DFT results

Within r2SCAN, BaMg2Pt3 intermetallic (P6/mmm) is found to have an average volume per atom of 20.1 Å³/atom.
Within r2SCAN, the (10-12) surface of Zr9O2N4 (P-3c1) is found to have a vacuum work function of 2.98 eV.
barium thulium telluride (BaTm2Te4) (Pnma) was studied in r²SCAN+rVV10, where its compression modulus equals 46 GPa.
The (110) facet of Lu5Pd2Cu2 intermetallic (I4/mmm) was studied in r2SCAN, where its vacuum work function equals 3.38 eV.